Computed values

According to r2SCAN on HSE06 geometries, In on Hf's site next to Nb on Hf's site in monoclinic HfO2 (P21/c) (charge -1, spin 1/2, about C1 symmetry, nucleus: Hf with 7 O at 2.03 to 2.25 Å, 3.42 Å from the atom with the most spin) (remark: hardly checked against measurements for such a metal; the isotropic part lacks core polarization) has an A$_{iso}$(¹⁷⁷Hf) of 23.5 MHz and a ¹⁷⁷Hf anisotropic hyperfine parameter b (A∥ = a + 2b) of 0.55 MHz. At the DD-PBE0 on HSE06 geometries level, the hydrogen-hafnium pair (H$_{\mathrm{i}}$–Hf$_{\mathrm{Y}}$) in cubic Y$_2$O$_3$ (charge +1, spin 1/2, on the Y site with 6 O at a mean 2.28 Å, about C1 symmetry, nucleus: Hf with 6 O at 2.11 to 2.12 Å, part of the defect, 4.42 Å from the atom with the most spin) (remark: this charge is never the stable one; the isotropic part lacks core polarization) shows an A$_{iso}$(¹⁷⁷Hf) of 5.16 MHz and a ¹⁷⁷Hf anisotropic hyperfine parameter b (A∥ = a + 2b) of 0.56 MHz. According to HSE06, Hf on Al's site next to a vacancy of Al in theta-Al2O3 (C2/m) (charge +1, spin 3/2, on the Al site with 4 O at a mean 1.77 Å and the Al site with 4 O at a mean 1.77 Å, about Cs symmetry, nucleus: Hf with 6 O at 1.98 to 2.16 Å, part of the defect, 3.41 Å from the atom with the most spin) (remark: the ground state is unsure; the isotropic part lacks core polarization) has an A$_{iso}$(¹⁷⁷Hf) of -5.46 MHz and a ¹⁷⁷Hf anisotropic hyperfine parameter b (A∥ = a + 2b) of 0.69 MHz. At the DD-PBE0 on HSE06 geometries level, the tungsten-aluminum pair (WHf–AlHf) in ordered Hf$_{0.5}$Zr$_{0.5}$O$_2$ (Pc) (polar orthorhombic phase, Hf and Zr in alternate (001) planes, charge 0, spin 1/2, about C1 symmetry, nucleus: Hf with 7 O at 2.03 to 2.26 Å, 3.79 Å from the atom with the most spin) (remark: hardly checked against measurements for such a metal; the isotropic part lacks core polarization) shows an A$_{iso}$(¹⁷⁷Hf) of 3.33 MHz and a ¹⁷⁷Hf anisotropic hyperfine parameter b (A∥ = a + 2b) of 0.35 MHz. At the DD-PBE0 on HSE06 geometries level, the hafnium-germanium pair (HfAl–GeAl) in 2H-AlN (charge +1, spin 1/2, about C1 symmetry, nucleus: Hf with 4 N at 2.02 to 2.08 Å, part of the defect, 2.89 Å from the atom with the most spin) (remark: this charge is never the stable one; the isotropic part lacks core polarization) shows an A$_{iso}$(¹⁷⁷Hf) of 54.4 MHz and a ¹⁷⁷Hf anisotropic hyperfine parameter b (A∥ = a + 2b) of 18.7 MHz. According to r2SCAN on HSE06 geometries, Hf on Ga's site next to a vacancy of Ga in beta-Ga2O3 (C2/m) (charge 0, spin 1, on the Ga site with 4 O at a mean 1.84 Å and the Ga site with 4 O at a mean 1.84 Å, about C2h symmetry, nucleus: Hf with 6 O at 2.06 Å, part of the defect, 3.68 Å from the atom with the most spin) (remark: the isotropic part lacks core polarization) has an A$_{iso}$(¹⁷⁷Hf) of -0.51 MHz and a ¹⁷⁷Hf anisotropic hyperfine parameter b (A∥ = a + 2b) of 0.07 MHz. According to r2SCAN on HSE06 geometries, Y on Hf's site next to interstitial H in HfSiO4 (I41/amd) (charge -1, spin 1/2, about C1 symmetry, nucleus: Hf with 8 O at 2.09 to 2.33 Å, 4.07 Å from the atom with the most spin) (remark: this charge is never the stable one; the isotropic part lacks core polarization) has an A$_{iso}$(¹⁷⁷Hf) of 20.2 MHz and a ¹⁷⁷Hf anisotropic hyperfine parameter b (A∥ = a + 2b) of 1.49 MHz.